First-principles data

formula  symmetry  system  theory  remark  result
cassiterite (tin dioxide)  -  W$_\text{Sn}$ defect  r²SCAN  the spin is unsure  unpaired electrons (charge +2) 0.0; unpaired electrons (charge +1) 1
t-zirconia  -  Ti$_\text{i}$ defect  r²SCAN  the spin is unsure; a lower state may be missing  unpaired electrons (charge +4) 0.0; unpaired electrons (charge +2) 2; unpaired electrons (charge +1) 1; unpaired electrons (charge 0) 0.0
HfO2  Pca21  Y on Hf's site  r²SCAN  -  unpaired electrons (charge +1) 0.0; unpaired electrons (charge 0) 1; unpaired electrons (charge -1) 0.0
AlN (aluminum nitride)  -  Zn$_\text{Al}$ defect  r²SCAN  -  unpaired electrons (charge 0) 1; unpaired electrons (charge -1) 0.0
hexagonal cadmium sulfide  -  Ge$_\text{Cd}$ defect  r2SCAN+rVV10  -  unpaired electrons (charge +2) 0.0; unpaired electrons (charge +1) 1; unpaired electrons (charge 0) 0.0; local moment on the Ge atom (charge +1, in its PAW sphere) 0.18 μB
tetragonal GeSi$_3$  P$\bar{4}$m2  Be$_\text{Si}$ defect, at the 2g position of the ordered alloy, a site surrounded by 2 Si and 2 Ge atoms at 2.38 Å on average  r²SCAN  -  unpaired electrons (charge 0) 0.0; unpaired electrons (charge -1) 1; unpaired electrons (charge -2) 0.0; local moment on the Be atom (charge -1, in its PAW sphere) 0.04 μB
4H-SiC  P63mc  Mo on C's site, on the 2b site with 4 Si neighbours at a mean 1.88 Å  r²SCAN  the spin is unsure  unpaired electrons (charge +3) 1; unpaired electrons (charge +2) 0.0; unpaired electrons (charge +1) 1; unpaired electrons (charge 0) 0.0; unpaired electrons (charge -1) 1; local moment on the Mo atom (charge +3, in its PAW sphere) 0.66 μB
monoclinic Al$_7$GaN$_8$  Cm  Sb$_\text{Ga}$ defect, atomically ordered alloy  r²SCAN  -  unpaired electrons (charge +2) 0.0; unpaired electrons (charge +1) 1; unpaired electrons (charge 0) 0.0; unpaired electrons (charge -1) 1; unpaired electrons (charge -2) 0.0; local moment on the Sb atom (charge +1, in its PAW sphere) 0.15 μB
monoclinic HfZrO$_4$ (HZO)  P2$_1$  Ti$_\text{Hf}$ defect, atomically ordered alloy  r²SCAN  the spin is unsure  unpaired electrons (charge +2) 0.0; unpaired electrons (charge 0) 0.0; unpaired electrons (charge -1) 1; unpaired electrons (charge -2) 2; local moment on the Ti atom (charge -1, in its PAW sphere) 0.87 μB; local moment on the Ti atom (charge -2, in its PAW sphere) 1.44 μB